First-principles data

| Compound | Space group | Case | Theory | Result |
|---|---|---|---|---|
| orthorhombic Au1 Fr1 Se1 | Cmcm, No. 63 | - | r²SCAN+D3(BJ)-ATM | directional harmonic mean hole mass ⟨1/mh*⟩⁻¹ 0.324 m0 |
| rhombohedral Mg1 Sn1 Te2 | R3̄m, No. 166 | - | GGA-PBEsol | formation energy from the elements -0.53 eV atom⁻¹ |
| Bi2Si2O7 | C2/m | - | HSE | formation energy from the elements -2.10 eV atom⁻¹ |
| tetragonal ordered AgGa₀.₅Al₀.₅S₂ | I4̄, No. 82 | - | HSE | calculated Eg^dir 2.713 eV |
| rhombohedral Au1 Ca1 La2 | R3̄m, No. 166 | - | GGA-PBEsol | cell volume per atom 34.4 Å^3/atom |
| orthorhombic Ba3 Cd1 O4 | Cmmm, No. 65 | - | r²SCAN+D3(BJ) | formation energy from the elements -2.34 eV atom⁻¹ |
| Ta3NbTe8 | R-3m | - | rVV10 | cell volume per atom 28.4 Å^3/atom |
| tetragonal Mo1 Ni1 Si2 | P4/nmm, No. 129 | cell parameters taken from TiNiSi₂ | WC | calculated bandgap energy 0.00 eV |